DFT results

When CaInVF6 (P312) is calculated with DFT-PBEsol, the bulk modulus B is 32 GPa.
We ran DFT-r2SCAN on orthorhombic NaO2Cl (Cmcm, #63) and found that its ΔE_f is -0.7 eV/atom. In experiments on NaO2Cl (C2/c), the formation enthalpy is -303.7 kJ/mol (single crystal).
We ran DFT-r2SCAN on Cd2Zn2S3Se (Cmm2) (+3.6% uniaxial strain along [010]) and found that its calculated E_g is 1.6 eV.
When SnGe5P6 (Cm) is calculated with SCAN+rVV10, the electronic density of states near the Fermi level (within about 0.4 eV) is 0.056 states/eV per atom.
When PbSi3Ge4 (R3m) (-2.25% biaxial strain in the (0001) plane, other dimensions held) is calculated with DFT-PBEsol, the electronic density of states near the Fermi level (within about 0.2 eV) is 0.186 states/eV per atom, the elastic strain energy is 12.41 meV atom⁻¹ and the ⟨σ_∥⟩ (tension positive) is -3.841 GPa.
We ran DFT-r2SCAN on tetragonal Ga2Te3 (I4_1md, #109) ((001) in-plane biaxial strain of +1.5%) and found that its lattice strain Δd/d_0 of the (001) planes is -0.673 %.
When tetragonal SnMnIn2S4 (I-42m, #121) is calculated with DFT-PBEsol, the highest Gamma-point phonon wavenumber of the calculated cell is 346.1 cm^-1 and the highest spin moment of any atom is 4.078 Bohr magnetons.
When rhombohedral AuBa2N (R-3m, #166) is calculated with mTASK (remark: doubtful), the harmonic mean of the directional hole effective masses is 0.582 mₑ.
When hexagonal Cu5Si (P-62m, #189) (under uniaxial strain of -1% in the [11-20] direction) is calculated with DFT-r2SCAN (remark: without LO-TO splitting), the top zone-centre optical mode is 297 cm^-1.
We ran DFT-HSE06 on tetragonal Cd2GeSiP4 (I-4, #82) and found that its calculated E_g is 2.1 eV.
We ran DFT-PBEsol on monoclinic InHOSe (P2_1/m, #11) and found that its ΔE_f is -1.0 eV/atom.
We ran DFT-HSE06 on hexagonal Os2N (P6_3/mmc, #194) and found that its electronic density of states near the Fermi level (within about 0.2 eV) is 0.566 states/eV per atom.